Calculated properties

compound  symmetry  case  theory  calculated band gap [eV]
Ta2IrO6  P-3m1  on the lattice of Ru2IrO6  DFT-r2SCAN  0.0